Calculated properties

compound & space group & case & functional & remark & result \\
\hline
hydroxylated bixbyite Y$_2$O$_3$(111) surface with 3.1 bridging OH groups per nm² & - & surface O atom (bonded to Y, and to Mo of the adsorbate; 1.0 Å above the adsorbate-free surface's top heavy atom) beside the adsorbed product of the step O-H* + MoO2Cl2 → O-MoO2Cl* + HCl, at a coverage of 0.52/nm² & r2SCAN ΔSCF on r2SCAN+rVV10 geometries & its lab check passed, but had no case like this; the product may have lower forms; less sure, as electrons probably drifted into a level that the hole pulls down & core-level O 1s binding energy (from the vacuum level of the adsorbate-free surface, calibrated to one measured line) 535.75 eV; core-level O 1s binding-energy shift (relative to the substrate's own line) 2.86 eV; final-state (screening) part of the O 1s shift (relative to the substrate's own line) 0.00 eV \\
low-density a-InGaZnO$_4$ (ρ = 5.53 g/cm³) & - & O atom (bonded to 2 Ga and 1 Zn; 2.42 Å from the defect) at an O vacancy (charge +2; the missing O was bonded to 2 Ga and 2 Zn; nearest metals Zn at 2.1 Å, Ga at 2.3 Å, Ga at 2.4 Å, Zn at 2.4 Å and Ga at 2.9 Å) & r2SCAN meta-GGA & not checked against measurements; a learned potential made the glass; without the cell's charged background, about 0.2 eV higher per unit of positive charge; with the core hole its sign may differ & initial-state O 1s binding-energy shift (relative to its element's mean in the defect-free film) 0.70 eV; initial-state O 1s binding-energy shift (relative to the same atom without the defect) 0.45 eV \\
c-Si & - & point defect Cu$_{\mathrm{Si}}$, net charge -1 e & r2SCAN meta-GGA & rough, as its electronic state depends on the k-points; sensitive to a small gap between the defect's levels & stretching force constant between Cu and Si (the nearest Si) 6.1 eV/Å²; stretching force constant between Cu and Si (the 2nd to 3rd nearest Si) 5.7 eV/Å²; stretching force constant between Cu and Si (the 4th nearest Si) 5.1 eV/Å² \\
bare AlN(10-10) & - & etch step ClF3(g) → ClF (on 1 N) + 2 F (each on 1 Al) (ClF3 breaking its Cl-F bond), 0.93 nm² cell & RPBE//r2SCAN+rVV10 & not checked against measurements & reaction energy (from the separated reactants to the product) -5.52 eV \\
tetragonal AlTi & P4/mmm, no. 123 & L10 structure, in tension along [001], other stresses relaxed & RPBE & the same calculation in r2SCAN missed its lab check; in r2SCAN an instability sets in before the peak & ideal tensile strength (first peak of the true stress) 26.5 GPa \\
a-Si$_3$N$_4$ surface bearing 4.3 NH$_2$ groups and 4.3 NH groups per nm² & - & reaction Ru(tmm)(CO)3 → Ru(tmm)(CO)2* + CO (Ru(tmm)(CO)3 = tricarbonyl(trimethylenemethane)ruthenium) at a full inhibitor layer of HCOOH (bound by HCOOH + NH2* → CHO2* + NH3; 4.3 per nm²), A = 1.16 nm², P = 10 Pa & transition-state theory on HSE06-D3(BJ)//r2SCAN+rVV10 & not checked against measurements; an unconfirmed saddle; its edge-sharing tetrahedra may be unusually reactive; one patch of a glass that a learned potential made; the slab has a lower form; with estimated vibrations & log10 of the net rate per site in s⁻¹, ignoring competing reactions (150 °C) -14.0; log10 of the net rate per site in s⁻¹, ignoring competing reactions (250 °C) -11.4; log10 of the net rate per site in s⁻¹, ignoring competing reactions (350 °C) -9.6 \\
layered hexagonal ZnO alloyed with Mg (66.7% of the cation sublattice), flat layers imposed & - & 0% biaxial strain relative to the wurtzite phase's (0001) plane, one Mg$_{32}$Zn$_{16}$O$_{48}$ SQS cell & HSE06 on r2SCAN+rVV10 geometries & this method missed its lab check & computed band gap (counting any defect levels) 4.37 eV \\
Sn(OH)$_4$(H$_2$O)$_2$ + C$_5$H$_8$O$_2$ = Sn(C$_5$H$_7$O$_2$)(OH)$_3$(H$_2$O) + 2 H$_2$O (aqueous) & - & ligand, in any protonation state: acetylacetonate & PBE0-D3(BJ)/SMD//B3LYP-D4 with no outer waters & not checked against measurements, and ωB97M-V/SMD's mean absolute error on binding constants is 8.1 log units & log10 of the equilibrium constant at 25 °C 6.7 \\
baddeleyite (ZrO$_2$) & - & point defect Te$_{\mathrm{O}}$, on O bonded to 3 Zr at 2.09 Å on average, magnetization 0 μB per cell at charge 0 and 1 μB per cell at charge -1 & HSE06 hybrid DFT & from an extrapolated curve; such barriers missed their lab check, and real ones can be far lower & classical capture barrier from the configuration-coordinate curves (electron capture at charge 0) 0.04 eV; Marcus capture barrier (electron capture at charge 0) 0.05 eV \\
gas-phase ion-pair formation e⁻ + Ir(PMe3) → Ir⁻ + PMe3⁺ + e⁻ & - & - & CCSD(T)//ωB97X-D3(BJ) & not checked against measurements & thermochemical threshold energy at 0 K 9.03 eV \\
single Si-for-Sc substitution 4.9 Å under the mixed Al–Sc termination of Al$_3$Sc(111) & - & - & rev-vdW-DF2 & - & height of Si above the clean surface's top atoms -4.52 Å; displacement of Si from the lattice site 0.41 Å; distance from Si to the nearest Al 2.61 Å; Bader charge of Si -1.25 e; largest displacement of a host atom 0.08 Å \\
amorphous In-Ga-Zn oxide (In:Ga:Zn = 4:2:3) & - & O atom (bonded to 1 In and 3 Zn; 2.89 Å from the defect) at an O vacancy holding two H (charge +2; as one H on metal and a hydroxyl; the missing O was bonded to 3 In and 1 Zn; nearest metals In at 2.0 Å, Zn at 2.1 Å, In at 2.3 Å, In at 2.7 Å and Ga at 3.1 Å) & r2SCAN meta-GGA & such values missed their lab check; a learned potential made the glass & quadrupole coupling C_Q of ¹⁷O 2.20 MHz; field-gradient asymmetry η 0.66 \\
TiO$_2$ in the rutile structure with Al on 2 of the Ti sites and 1 O site left vacant in 16 formula units & - & (101) film, biaxial strain ε = +2%, minimum-energy configuration among those sampled, P1, ideal rutile coordinate system & PBEsol on r2SCAN+rVV10 geometries & not checked against measurements; the rutile cell can't hold a distortion that may lower it; for one orientation of the dopants & mean Born effective charge of O along a -2.63 e; mean Born effective charge of O along b -2.66 e; mean Born effective charge of O along c -3.38 e \\
cubic C & Fd$\bar{3}$m, no. 227 & (111) ISF, 3% out-of-plane tensile strain, with work against the resulting constant stress counted in the energy & PBEsol on r2SCAN geometries & not checked against measurements & fault energy 76.2 mJ/m² \\
4H-SiC & P63mc & B on Si's site next to a vacancy of Si, in the lowest form on its migration path & GGA-PBEsol & a rival form or path lies close; the pair may not be bound; not checked against measurements & relaxation volume (charge -2, Fermi level at the valence band top) -4.2 Å³; relaxation volume (charge -2, Fermi level at the conduction band bottom) -4.6 Å³ \\
regular As-As bond with added H near the interface of Al2O3 on As-terminated In0.5Ga0.5As(001) & - & 1.2 Å inside the In$_{0.5}$Ga$_{0.5}$As from interface 1, where its top As-terminated (001) surface meets Al$_2$O$_3$ & HSE06 hybrid DFT & one site in one model; includes a wider rearrangement of the stack; not checked against measurements & binding energy (positive if bound) relative to interstitial H 9.1 Å into the In0.5Ga0.5As (Fermi level at the VBM of In0.5Ga0.5As) 1.23 eV; binding energy (positive if bound) relative to interstitial H 9.1 Å into the In0.5Ga0.5As (Fermi level at mid-gap of In0.5Ga0.5As) 1.23 eV; binding energy (positive if bound) relative to interstitial H 9.1 Å into the In0.5Ga0.5As (Fermi level at the CBM of In0.5Ga0.5As) 1.23 eV \\
amorphous InGaZnO_x (In/Ga/Zn molar ratio 1/3/2) & - & mean spectrum of 32 random O atoms, free of defects, 1 eV spectral broadening, measured ZnO peak used as the energy calibration standard & r2SCAN with half a core hole & such values missed their lab check; a learned potential made the glass & onset of the O K-edge absorption (where the cross-section reaches 0.25 Mb) 532.22 eV; centroid of the O K-edge absorption (over 528 to 548 eV) 539.03 eV; peak energy of the O K-edge absorption (the only peak) 536.1 eV \\
ion-pair production in the gas phase (e + SbCl$_2$I → SbClI⁺ + Cl⁻ + e) & - & - & B2GP-PLYP-D3(BJ)//ωB97X-D3(BJ) & not checked against measurements & thermochemical threshold energy at 0 K 7.71 eV \\
gas-phase reaction SiMe3(NMe2) → SiMe3 + NMe2 & - & - & ωB97M-V//PBE0-D3(BJ) & not checked against measurements & bond dissociation enthalpy at 298 K 403.3 kJ/mol; Gibbs energy of reaction at 298 K and 1 bar 348 kJ/mol; Gibbs energy of reaction at 500 K and 1 bar 310 kJ/mol; Gibbs energy of reaction at 700 K and 1 bar 273 kJ/mol \\
Al(CH$_3$)$_2$I* on Mo(111) & - & - & r2SCAN+rVV10//rev-vdW-DF2 & the same calculation in rev-vdW-DF2 missed its lab check; some starts fell apart, so it may be short-lived & adsorption energy (negative if bound) -4.02 eV; formation energy (against Al(s), CH4(g), HI(g) and H2(g)) -3.69 eV \\
amorphous ternary oxide containing indium and gallium in a mole ratio of 1 to 5 & - & Ga atom (neighbours O at 1.82, 1.84, 1.85 and 1.85 Å; nearest metal Ga at 3.01 Å; 4.63 Å from the defect) at an O vacancy (charge +1; the missing O was bonded to 1 In and 2 Ga; nearest metals Ga at 1.9 Å, In at 2.2 Å, Ga at 2.4 Å, Ga at 3.4 Å and Ga at 3.7 Å) & r2SCAN meta-GGA & not checked against measurements; a learned potential made the glass; this method's Ga and In couplings were 30 to 70% too small in two measured radicals; the isotropic part lacks core polarization; this form is never the stable one in HSE06 & isotropic ⁶⁹Ga hyperfine coupling 59.0 MHz; principal ⁶⁹Ga hyperfine value (smallest in size) 57.2 MHz; principal ⁶⁹Ga hyperfine value (middle in size) 57.5 MHz; principal ⁶⁹Ga hyperfine value (largest in size) 62.3 MHz \\
gaseous PtCpMe3 & - & - & ωB97M-V//PBE0-D3(BJ) & - & ground-state spin multiplicity 1 \\
cyclo[CH$_2$CH$_2$CH$_2$CH$_2$CH$_2$] adsorbed on RuSi(110) (CsCl structure) with mixed Ru/Si termination & - & - & detailed balance with unit sticking on r2SCAN+rVV10//rev-vdW-DF2 & the same calculation in rev-vdW-DF2 missed its lab check on binding energies & log10 of the desorption rate constant in s⁻¹ (200 °C) 9.5; log10 of the desorption rate constant in s⁻¹ (300 °C) 10.7; log10 of the desorption rate constant in s⁻¹ (400 °C) 11.5 \\
gaseous AlCl3(thf) & - & thf: tetrahydrofuran & PBE0-D3(BJ) & - & shortest Al-Cl distance (centre to ligand) 2.106 Å; longest Al-Cl distance (centre to ligand) 2.120 Å; Al-O distance (centre to ligand) 1.886 Å; intrinsic atomic orbital charge on the central Al 1.00 e; Bader charge on the central Al 2.46 e \\
the Si vacancy on Hf/Si-terminated CuAl2-type Hf2Si(101) & - & ideal cut, lowest-energy termination & PBEsol + transition-state theory with r2SCAN vibrations & the same calculation in r2SCAN missed its lab check on pure metals' adatoms; this ideal face wouldn't be stable in equilibrium & log10 of the defect's own diffusion coefficient in cm²/s at 300 °C (along [-1-11]) -21.4; log10 of the surface mass-transport diffusivity δD in cm³/s at 100 °C (along [-1-11], stoichiometric crystal) -58.3; log10 of the surface mass-transport diffusivity δD in cm³/s at 300 °C (along [-1-11], stoichiometric crystal) -40.9; log10 of the surface mass-transport diffusivity δD in cm³/s at 400 °C (along [-1-11], stoichiometric crystal) -36.1 \\
α-SiO$_2$(0001) (quartz) with 9.7 geminal Si–OH groups per nm² & - & N atom (in C11H25HfN3; bonded to H, 2 C and Hf; donating an H bond to O; N-C 1.47 to 1.48 Å, N-Hf 2.39 Å) of reacted HfCp(NMe2)3 (turned into C11H25HfN3 (with H2 from the slab, on O)), at a coverage of 0.70/nm² & r2SCAN ΔSCF on r2SCAN+rVV10 geometries & its lab check passed, but had no case like this; other products may be lower & core-level N 1s binding energy (from the vacuum level of the adsorbate-free surface, calibrated to one measured line) 406.12 eV \\
O vacancy in the vicinity of the a-InGa$_3$Zn$_2$O$_8$/a-Al$_2$O$_3$ interface & - & 6.7 Å into the amorphous InGa3Zn2O8 from interface 2, total charge +2, reaction: H in the O vacancy + H on a nearby anion → the vacancy + H2 & HSE06 hybrid DFT & one path at one site in one model; the reactants have a lower arrangement; not checked against measurements & forward barrier 1.26 eV; reaction energy (final less initial state) 1.07 eV \\
reaction Al(N(CH3)2)2(iPr-amd)* → Al(N(CH3)2)2* + iPr-amd* on Al/Ni-terminated NiAl(110) & - & iPr-amd: N,N'-diisopropylacetamidinate & optB88-vdW//rev-vdW-DF2 & this method puts whole depositions too far uphill & reaction energy (each species adsorbed separately) 0.01 eV \\
a free-standing (100) film of 8 cation layers cut from anatase (I41/amd) TiO2 & - & in-plane lattice relaxed, with areas as cut, bare & r2SCAN+rVV10 & not checked against measurements; these methods wrongly put other TiO2 phases below rutile & energy relative to the bulk rutile (P42/mnm) phase 263.5 meV per cation; energy of the crystal that it was cut from relative to the bulk rutile (P42/mnm) phase -4.3 meV per cation \\
the reaction CH3Cl* → CH3* + Cl* on Si-terminated TiSi(210) (axes b < c < a) & - & - & harmonic transition-state theory on rev-vdW-DF2 & this method missed its lab check on barriers & log10 of the forward rate constant in s⁻¹ (200 °C) 3.1; log10 of the forward rate constant in s⁻¹ (300 °C) 4.8; log10 of the forward rate constant in s⁻¹ (400 °C) 6.0; log10 of the backward rate constant in s⁻¹ (300 °C, per site at unit coverages) -5.2; log10 of the reaction probability per collision from the gas (300 °C) -4.5 \\
adsorbate-free Ru(0001) & - & surface Ru atom (bonded to H and 9 Ru, and to C of the adsorbate; level with the adsorbate-free surface's top heavy atom; one of 5 alike) beside intact adsorbed (2,4-dimethylpentadienyl)(ethylcyclopentadienyl)ruthenium, at a coverage of 0.99/nm² & PBEsol ΔSCF on r2SCAN+rVV10 geometries & its lab check passed, but had no case like this; partly dissociated, with a bond stretched by over 18% & core-level Ru 3d5/2 binding energy (from the Fermi level, calibrated to one measured line) 279.78 eV; core-level Ru 3d5/2 binding-energy shift (relative to the substrate's own line) -0.21 eV \\
gas-phase dissociation Mn(MeCp)(CO)⁻ → Mn(CO)⁻ + MeCp & - & - & ωB97M-V//ωB97X-D3(BJ) & not checked against measurements; spin-contaminated & dissociation energy at 0 K 3.08 eV \\